Simulation summary

crystal; space group; case; functional; remark; result
aluminum(III) oxide; -; PKA on the O sublattice, corundum structure, PKA coordinated by 4 Al, 190-atom supercell at 0 K, recoil direction [0.96 -1 0.04 0.74], 29° from the direction to a bonded neighbor, impact parameter 0.8 Å with the O atom 2.6 Å ahead, single trajectory, PKA energy 46.9 eV; r²SCAN molecular dynamics; -; "distance of the struck atom from its site (at 311.82 fs) 2.69 Å; distance of the struck atom from its site (at 469.31 fs) 2.66 Å"
HfCp2Me2 adsorbed on amorphous SiO2 with 4.1 OH per nm²; -; coverage 0.69 per nm², intact; ωB97M-V//r²SCAN+rVV10; "the same calculation in r2SCAN+rVV10 missed its lab check; one small patch, and a learned potential made the glass; the surface is metastable, as it has a lower form"; adsorption energy (negative if bound) -1.26 eV
gaseous benzaldehyde; -; "C atom (bonded to H and 2 C; C-C 1.39 Å), molecule in vacuo"; RPBE ΔSCF on r²SCAN+rVV10 geometries; -; "core-level C 1s binding energy (from the vacuum level, calibrated to one measured line) 290.64 eV; core-level C 1s binding-energy shift (relative to C bonded to 4 H in gaseous CH4) -0.20 eV"
α-gallium mononitride; -; N vacancy defect paired with Sc replacing Ga, M_tot = 0 μ_B at q = +3, M_tot = 1 μ_B at q = +2, metastable state at q = +3; DFT (r2SCAN); "the pair isn't bound at some charges; one charge would lose its carrier to a band; such values missed their lab check"; emission width at 0 K (electron capture at charge +3) 0.37 eV
O_i in amorphous InGaZnO₄; -; at a site where it rests at charge 0 as a peroxide ion, with O bonded to Ga at 1.91 Å, Ga at 2.08 Å, and O bonded to Zn at 2.00 Å, In at 2.17 Å, Fermi level at the conduction band minimum, against ½O2; DFT (r2SCAN); "a learned potential made the glass; not checked against measurements, and a related check on crystals missed; a single hole may be bound too weakly; one site in one model; a lower form of another sort isn't counted"; formation energy (charge -1) 0.42 eV
elementary step N₂H₄* + F* ⟶ NH₂NH* + HF* on F-precovered Mo(110) at 10.7 F per nm²; -; lateral cell area: 1.12 nm²; RPBE//rev-vdW-DF2; "not checked against measurements; the layer rearranges into a higher form than its reference, and a lower one may exist; an adsorbed state may be short-lived; the layer has a lower arrangement that the search missed"; reaction energy (each species adsorbed separately) 0.60 eV
Si(110) topped by SiO₂ and then HfO₂; -; Si dangling bond (backed by three Si, a centre of the Pb family) near the interface, 0.9 Å above the lower Si(110)/SiO₂ interface, in the Si, interface 4; hybrid DFT (HSE06); "one site in one model; shallow levels aren't counted"; "stable charge with the Fermi level at the VBM of Si 1 e; stable charge with the Fermi level at the CBM of Si -1 e"
monoclinic zirconium(IV) oxide; -; As hopping between interstitial positions, path: the lowest for long-range travel within one plane, charge -1; DFT (r2SCAN); "a rival form or path lies close; it may have changed its form; not checked against measurements"; migration barrier at -2% biaxial strain in the (001) plane 1.802 eV
gas-phase abstraction Ru(EtCp)(dmpd) + OH → Ru(CH3C(CH2)CHC(CH2)CH2)(EtCp) + H2O; -; dmpd: 2,4-dimethylpentadienyl; PBE0-D3(BJ)//ωB97X-D3(BJ); the same calculation in ωB97M-V missed its lab check on transition metals' reaction enthalpies; reaction enthalpy at 298 K -91.3 kJ/mol
gaseous BiH⁺; -; doublet, cation of: bismuth monohydride; ωB97X-D3(BJ); -; "zero-point energy 0.121 eV; harmonic wavenumber 1950 cm-1"
reaction Al(CH3CH(CH2)CH3)2* → Al(CH3CH(CH2)CH3)* + CH3CH(CH2)CH3* on Al-terminated γ-TiAl(110); -; -; harmonic transition-state theory on r²SCAN+rVV10//rev-vdW-DF2; "the same calculation in rev-vdW-DF2 missed its lab check on barriers; no saddle, as the path falls straight to the products; the slab's lower magnetic state isn't used"; "log10 of the forward rate constant in s⁻¹ (200 °C) 12.2; log10 of the forward rate constant in s⁻¹ (300 °C) 12.3; log10 of the forward rate constant in s⁻¹ (400 °C) 12.3; log10 of the backward rate constant in s⁻¹ (300 °C, per site at unit coverages) 11.2"
splitting of a free RuOF₄ molecule into neutral RuF₄ and O fragments; -; -; ωB97M-V//ωB97X-D3(BJ); not checked against measurements; bond dissociation energy at 0 K 3.21 eV
gaseous SiMe3(tBu); -; name: (tert-butyl)trimethylsilane; r²SCAN-D4//ωB97X-D3(BJ); not checked against measurements; "vertical ionization energy 8.87 eV; adiabatic ionization energy 7.94 eV"
a-HfAl₂O₅; -; reaction Hf-O + HF → Hf-F + H-O of one molecule with one Hf-O bond, at one 2.07 Å bond picked for a low product, with the attacked Hf bonded to 7 O, and the leaving O to 2 Al and 1 Hf at angles of 103° and 104° to the bond; PBE0-D3(BJ) on r²SCAN+rVV10 geometries; "a learned potential made the glass; the molecule splits at another bond first; the attacked bond doesn't fully break"; theoretical gap of the cell at Γ (in the product) 6.43 eV
β-Ga2O3; C2/m; Se on O's site, on the 4i site with 3 Ga neighbours at a mean 1.91 Å; r²SCAN with HSE06 band edges; the host's gap may be too narrow; "transition level above valence band (+2/0) 1.62 eV; transition level below conduction band (+2/0) 2.57 eV"
subsurface interstitial H under the Al/Ni-terminated NiAl(110) surface; -; the most weakly bound atom of an adsorbed layer of 10.0 H atoms/nm² (7 per cell), with the others left on the surface, most stable site up to 2.15 Å deep; RPBE on rescaled rev-vdW-DF2 geometries; the same calculation in rev-vdW-DF2 missed its lab check on pure metals; energy relative to H on the surface 0.61 eV
Ru on Al's site in a stack of amorphous Al2O3 between Ru(0001) electrodes; -; distance to the outermost electrode plane 2.0 Å, interface 1, neighbours: 3 O, 2 Ru, sheet density 10.5×10¹³ cm⁻²; DFT (PBEsol); one site in one model; "number of Bader electrons that the electrode gains from the defect -0.74; Bader charge of the Ru atom 0.64 e"
isolated neutral Mo–Lu atom pair; -; lowest electronic state located, positive if the negative end points away from Lu; scalar-relativistic r²SCAN; -; "dipole moment (0.8 Å apart) -0.29 D; dipole moment (0.9 Å apart) -0.19 D; dipole moment (1 Å apart) -0.50 D; dipole moment (1.1 Å apart) -0.53 D; dipole moment (1.2 Å apart) -0.34 D; dipole moment (1.3 Å apart) -0.13 D"
reaction Ni(iPr-dad)* → Ni(CH3CH(CH3)NCHCNCH(CH3)CH3)* + H* on Si-terminated NiSi2(111); -; iPr-dad: 1,4-diisopropyl-1,4-diazabutadiene; harmonic transition-state theory on optB88-vdW//rev-vdW-DF2; the same calculation in rev-vdW-DF2 missed its lab check on barriers; "log10 of the forward rate constant in s⁻¹ (200 °C) 3.6; log10 of the forward rate constant in s⁻¹ (300 °C) 5.4; log10 of the forward rate constant in s⁻¹ (400 °C) 6.7; log10 of the backward rate constant in s⁻¹ (300 °C, per site at unit coverages) 7.0"
bare RuAl (110) substrate; -; "surface Ru atom (bonded to 2 H, 6 Al and 4 Ru, and to B of the adsorbate; 0.2 Å above the adsorbate-free surface's top heavy atom) beside reacted B2H6 (split into B2H4 (on Ru) and 2 × H (on Ru)), areal coverage of 1.00 per square nanometer"; r²SCAN ΔSCF on r²SCAN+rVV10 geometries; "its lab check passed, but had no case like this; other products may be lower"; "core-level Ru 3d5/2 binding-energy shift (relative to the substrate's own line) 0.81 eV; initial-state part of the Ru 3d5/2 shift (relative to the substrate's own line) 0.69 eV; final-state (screening) part of the Ru 3d5/2 shift (relative to the substrate's own line) 0.12 eV"
clean monoclinic HfO₂(1̄11) surface; -; band of the symmetric C-H stretch of CH3 bonded to Si (3 modes per cell) at the reacting site after the step SiMe3(NMe2) → SiMe3* + NMe2*, A_cell = 1.3 nm²; rev-vdW-DF2; "not checked against measurements; the product may have lower forms"; infrared intensity (per cell, field normal to the surface) 0.9 km/mol
hydroxyl-covered wurtzite-type ZnO(0001) with 5.6 bridged OH groups per nm²; -; band of the O-H stretch of OH bonded to three Zn (3 modes per cell) at the reacting site before the step O-H* + MoO2Cl2 → O-MoO2Cl* + HCl, A_cell = 1.1 nm²; r²SCAN+rVV10; "not checked against measurements; the slab has an unscreened polarization field"; infrared intensity (per cell, field normal to the surface) 5.3 km/mol
clean W(110) surface; -; "surface W atom (bonded to 10 W, and to 2 C and N of the adsorbate; level with the adsorbate-free surface's top heavy atom) beside intact adsorbed imidazole, areal coverage of 0.88 per square nanometer"; r²SCAN on r²SCAN+rVV10 geometries; -; "Bader charge of W (ground state) 0.40 e; Bader charge of W (with the core hole, counting its charge) -0.18 e"
the reaction MoCl4* + SiCl3* → MoCl3* + SiCl4* on Si-terminated Mo3Si(110); -; -; harmonic transition-state theory on r²SCAN+rVV10//rev-vdW-DF2; "the same calculation in rev-vdW-DF2 missed its lab check on barriers; further bonds break past the saddle"; "log10 of the forward rate constant in s⁻¹ (200 °C, per site at unit coverages) 0.2; log10 of the forward rate constant in s⁻¹ (300 °C, per site at unit coverages) 2.4; log10 of the forward rate constant in s⁻¹ (400 °C, per site at unit coverages) 3.9; log10 of the backward rate constant in s⁻¹ (300 °C, per site at unit coverages) 6.5"